Calculated properties

| Crystal | System | Functional | Remark | Mo 3d5/2 core-electron binding energy (CEBE) from E$_{F}$ on a scale anchored to one measured line [eV] | Mo 3d5/2 relative binding energy (substrate line set to zero) [eV] | Mo 3d5/2 XPS shift due to initial-state effects, measured from the substrate's own peak [eV] | Mo 3d5/2 core-level shift from the substrate line (final-state part only) [eV] |
|---|---|---|---|---|---|---|---|
| adsorbate-free Mo (110) facet | surface Mo atom (bonded to 10 Mo, and to O of the adsorbate; 0.1 Å above the adsorbate-free surface's top heavy atom; one of 2 alike) beside intact adsorbed tricarbonyl(2,3-dimethylbutadiene)ruthenium, coverage 0.89 per nm² | r2SCAN ΔSCF on r2SCAN+rVV10 geometries | its lab check passed, but had no case like this; at best metastable, as a reacted form is lower | 227.85 | -0.04 | 0.10 | -0.14 |